## the aqueous cleavage of the Zn-O bond of Zn(OH)(H2O)2-OZn(OH)(H2O)2 (a cluster model of an oxide of In, Ga, Zn or Sn, such as IGZO or ITO) by oxalic acid, 3 further explicit waters, etchant at 1 mol/L, a path on which the metal first binds the new group
B3LYP-D4/C-PCM results
remark: this method missed its lab check; the metal has fewer neighbors than in many solids, so may react far more easily than its film; the metal may hold too few waters; ωB97M-V's barriers on metals are below measured ones; forms with a further bridge, which can be much lower, were left out
G(top) − G(bottom) at 25 °C for the two points that set the ωB97M-V barrier: 26.4 kJ/mol

## aqueous cleavage of the Si-H bond of Si(OSiH3)2(SiH3)-H (a cluster model of silicon's native oxide) by acid hydrolysis with H3O⁺, 3 additional explicit water molecules, 1 M etchant, direct pathway without adduct formation
B3LYP-D4/C-PCM results
remark: this method missed its lab check; probably too high, as the hydronium must stay beside the bond
G(top) − G(bottom) at 25 °C for the two points that set the ωB97M-V barrier: 129.7 kJ/mol

## the aqueous cleavage of the Si-P bond of Si(OH)3-PH2 (a cluster model of phosphorus-doped silicon) by HF, 3 further explicit waters, etchant at 1 mol/L, associative path
B3LYP-D4/C-PCM results
remark: this method missed its lab check
G(top) − G(bottom) at 25 °C for the two points that set the ωB97M-V barrier: 64.5 kJ/mol

## Ge–Si bond oxidation in GeH(SiH3)(OH)-SiH3 (SiGe model cluster) by aqueous HO2⁻, 3 additional explicit water molecules, 1 M etchant, stepwise oxidation
B3LYP-D4/C-PCM results
remark: this method missed its lab check; ωB97M-V's barriers for Ge and SiGe are far above those from measured etch rates
G(top) − G(bottom) at 25 °C for the two points that set the ωB97M-V barrier: 22.0 kJ/mol

## the aqueous cleavage of the Si-O bond of Si(OH)3-OB(OH)3⁻ (a cluster model of borosilicate glass) by H2F3⁻, 3 further explicit waters, etchant at 1 mol/L, associative path
B3LYP-D4/C-PCM results
remark: this method missed its lab check; continuum solvation is poor at so high a charge
G(top) − G(bottom) at 25 °C for the two points that set the ωB97M-V barrier: 63.5 kJ/mol

## the aqueous oxidation of the Si-H bond of Si(SiH3)2F-H (a cluster model of silicon) by ClO⁻, 3 further explicit waters, etchant at 1 mol/L, multistep oxidation
B3LYP-D4/C-PCM results
remark: this method missed its lab check; only the oxidant's O transfer was searched, and its Cl transfer may be much faster
G(top) − G(bottom) at 25 °C for the two points that set the ωB97M-V barrier: 34.0 kJ/mol

## Si–Si bond-breaking reaction of OH⁻ with SiH3-SiH3, a cluster model for silicon, in water, no further explicit waters, etchant at 1 mol/L, associative path
B3LYP-D4/C-PCM results
remark: this method missed its lab check; the vibrations don't confirm a saddle; with so few waters the barrier may be far off
G(top) − G(bottom) at 25 °C for the two points that set the ωB97M-V barrier: 30.5 kJ/mol

## Si cluster model Si(SiH3)3-H undergoing Si-H oxidation by aqueous HO2⁻, oxidation by a one-step mechanism, 1 mol dm⁻³ etchant, 6 explicit water molecules added
B3LYP-D4/C-PCM results
remark: this method missed its lab check
G(top) − G(bottom) at 25 °C for the two points that set the ωB97M-V barrier: 98.2 kJ/mol

## acidic In–P hydrolysis (cluster: In(OH)2(H2O)-PH2, model for: InP, etchant: aq. H3O⁺), 1 M etchant, +2 explicit H2O, hydrolytic cleavage
B3LYP-D4/C-PCM results
remark: this method missed its lab check; the metal has fewer neighbors than in many solids, so may react far more easily than its film; the metal may hold too few waters; ωB97M-V's barriers on metals are below measured ones
G(top) − G(bottom) at 25 °C for the two points that set the ωB97M-V barrier: 75.3 kJ/mol

## reaction Si(SiH3)2F-SiH3 + NH2O⁻ (Si-Si cleavage, aqueous, Si cluster model), with 3 extra explicit water molecules and 1 M etchant, via an associative route
B3LYP-D4/C-PCM results
remark: this method missed its lab check; rough, as its top isn't a saddle
G(top) − G(bottom) at 25 °C for the two points that set the ωB97M-V barrier: 61.6 kJ/mol

## aqueous cleavage of the Si-H bond of SiH2(CH3)-H (a cluster model of hydrogen-rich SiC or SiCO) by HF, 3 additional explicit water molecules, 1 M etchant, direct pathway without adduct formation
B3LYP-D4/C-PCM results
remark: this method missed its lab check
G(top) − G(bottom) at 25 °C for the two points that set the ωB97M-V barrier: 111.2 kJ/mol

## Mo-O bond breaking by F⁻(aq) in MoO3 modeled as a MoO2(OH)-OMoO2OH cluster, no extra explicit waters, [etchant] = 1 mol/L, route where the incoming group first coordinates the metal
B3LYP-D4/C-PCM results
remark: this method missed its lab check; the vibrations don't confirm a saddle; the metal has fewer neighbors than in many solids, so may react far more easily than its film; the metal may hold too few waters; with so few waters the barrier may be far off; ωB97M-V's barriers on metals are below measured ones; forms with a further bridge, which can be much lower, were left out
G(top) − G(bottom) at 25 °C for the two points that set the ωB97M-V barrier: 24.8 kJ/mol

## aqueous-phase HF2⁻ attack cleaving the Mo–N linkage of the MoO2(OH)-NHMoO2OH cluster representing an oxidized molybdenum nitride surface, 3 additional explicit waters, etchant concentration 1 mol/L, via initial coordination of the entering group to the metal
B3LYP-D4/C-PCM results
remark: this method missed its lab check; another path, with a much lower barrier, may be taken instead; the metal has fewer neighbors than in many solids, so may react far more easily than its film; the metal may hold too few waters; ωB97M-V's barriers on metals are below measured ones; forms with a further bridge, which can be much lower, were left out
G(top) − G(bottom) at 25 °C for the two points that set the ωB97M-V barrier: 20.9 kJ/mol

## Si–O bond cleavage in SiF3-OSiH3 (a cluster model of SiO2) by HF in aqueous solution, with 4 extra explicit water molecules and 1 M etchant, via an associative route
B3LYP-D4/C-PCM results
remark: this method missed its lab check
G(top) − G(bottom) at 25 °C for the two points that set the ωB97M-V barrier: 26.6 kJ/mol

## the aqueous cleavage of the Si-O bond of Si(CH=CH2)(CH3)2-OSiH3 (a cluster model of a silylated oxide or low-k film) by OH⁻, 3 further explicit waters, etchant at 1 mol/L, associative path
B3LYP-D4/C-PCM results
remark: this method missed its lab check
G(top) − G(bottom) at 25 °C for the two points that set the ωB97M-V barrier: 76.3 kJ/mol

## the aqueous cleavage of the Si-N bond of Si(OH)2F-NHSiH3 (a cluster model of silicon nitride) by two HF, 3 further explicit waters, etchant at 1 mol/L, its parts already together, associative path
B3LYP-D4/C-PCM results
remark: this method missed its lab check; ωB97M-V's Si-N barriers are far below those from measured etch rates
G(top) − G(bottom) at 25 °C for the two points that set the ωB97M-V barrier: 46.5 kJ/mol